First-principles data

| Crystal | Case | Theory | Remark | Energy of the Ta–vacancy pair on the Ru lattice sites above the Ta ground-state configuration there [eV] |
|---|---|---|---|---|
| Ta diffusion along the coincidence interface of Ru(0001) with Ta-terminated WC-type TaN(0001) | commensurate 16:13 interface supercell, rotated 13.9°, TaN strained 2.2%/2.2% | RPBE | the same calculation in r2SCAN missed its lab check; an idealized interface; metastable, as the host can rebuild around the defect | 1.31 |